Simulation summary

- L21 CrCo2Al, Fe_Cr defect, 1 in 8: PBEsol substitution energy -0.40 eV
- ZnGe2SiTe2 [R3m], neutral Ge vacancy (next to 3 Ge and 1 Zn), 24-atom cell: LDA density of states within about 0.4 eV of the Fermi level 0.346 states/eV per atom
- trigonal barium strontium niobium oxide Ba3SrNb2O9 [P-3m1], K_Ba defect (12-fold site), 1 in 6: WC (remark: doubtful: it includes the strain energy of another functional's geometry) substitution energy 4.55 eV
- trigonal ordered GaTe0.25Se0.25S0.5 [P3m1], Si_Ga defect (site 4 of 4), 1 in 16: PBE+D3(BJ) (remark: doubtful) substitution energy 1.43 eV
- PtPdS4, sheet: PBEsol ionization energy 6.31 eV
- orthorhombic PdSeS [Pca2_1]: r²SCAN (remark: doubtful: it relaxed to a cell whose proportions differ from the given one's by over 8%) formation energy -0.34 eV per atom
- monoclinic ordered In0.2Al0.8P0.5Sb0.4As0.1 [Cm]: PBEsol volume 25.3 Å³ per atom
- MgAgAs-type LuNiSb: r²SCAN calculated widest gap near the Fermi level 0.287 eV, calculated gap between filled and empty levels 0.287 eV
- hexagonal hafnium molybdenum nitride HfMoN2 [P-6]: r²SCAN density of states within about 0.4 eV of the Fermi level 0.190 states/eV per atom
- RbMoRuAs2 [I-4m2], (100) surface, 3.9 Å film: PBE surface energy 0.98 J/m²
- orthorhombic W3Ag intermetallic [Cmmm], (010) slab, 4.4 Å film: PBE work function 4.50 eV
- tetragonal Fe2PtNi3 intermetallic [P4/mmm], (110) slab, 5.4 Å film: PBEsol surface energy 2.47 J/m²
- tetragonal Mn3PtNi8 intermetallic [P4/mmm], Co_Ni defect (site 2 of 3), 12.5% Co: PBEsol density of states within about 0.4 eV of the Fermi level 1.101 states/eV per atom, spin polarisation near the Fermi level -7.77 %, net spin moment of the cell 15.64 μB, largest spin moment on one atom 3.295 μB
- dwornikite (H2NiSO5): PBE formation energy -1.14 eV per atom
- willemite-II Si3N4 [I-43d], O substituting for N, 1 in 16: PBEsol calculated widest gap near the Fermi level 3.662 eV, calculated gap between filled and empty levels 0.000 eV; vs measured: undoped Si3N4 (amorphous): band gap 5.0 eV (stoichiometric)
- cadmium selenide (CdSe), slab model of the (10-10) surface, about 15 Å thick, with Te for the outermost Se: PBEsol mean distance to the nearest neighbour 2.638 Å, height between the outermost atoms 13.61 Å, distance from a replaced site to the nearest atom of the rest of the film 2.687 Å